Computed values

Calculations on FeCoSi [C2/m] with r2SCAN yield a formation energy of -0.3 eV/atom. Calculations on NdCu2O4 [C2/c] with r2SCAN yield a density of 6.86 g/cm³ and an energy above competing phases of -42 meV/atom. Calculations on NbFe2 [Imma] with a learned potential, on a structure that the potential relaxed and DFT didn't yield a volume by a learned potential, on a structure that it relaxed and DFT didn't of 13.48 Å³ per atom, a formation energy by a learned potential, on a structure that it relaxed and DFT didn't of 0.195 eV per atom and an energy above rivals by a learned potential, on a structure that it relaxed and DFT didn't of 253 meV per atom. Experiment gives NbFe2 (P63/mmc) a formation enthalpy of -14.7 kcal/mol (298 K). With r²SCAN+rVV10, we obtain for Ca3C3I2 [Cmcm] a volume of 22 Å³/atom. Calculations on Sb2TeS2 [Pnma] with G0W0 with spin-orbit coupling yield a calculated band gap of 1.7 eV. With r2SCAN, we obtain for Mn2NF [Pna21] a formation energy of -1.2 eV/atom. Calculations on TaNb3Be4B4 [Pmm2] with r2SCAN yield a density of 7.46 g/cm³, an energy above competing phases of -4 meV/atom, a cohesive energy of 6.32 eV/atom and a states at Fermi level of 0.05 per eV per atom. Calculations on a (012)-oriented surface of B31 NiSi (no spin) with r2SCAN yield a work function of 4.7 eV. In the lab, NiSi (Pnma) shows a work function of 4.7 eV.